[r2SCAN+rVV10] short-circuited Pt/PbTiO3/Pt heterostructure (tetragonal P4mm film, all layers (001)-oriented), 17 cation planes thick, ending in PbO, fcc Pt strained to fit the film, abrupt single-domain model, with Sr in place of all the outermost cations at its top interface, polarized toward the top interface, planes counted from the interface that the polarization points away from (remark: not checked against measurements): average Bader charge of the cations in cation plane 13 = 1.43 e, average Bader charge of the cations in cation plane 14 = 2.31 e, average Bader charge of the cations in cation plane 15 = 1.43 e, average Bader charge of the cations in cation plane 16 = 2.27 e, average Bader charge of the cations in cation plane 17 = 1.59 e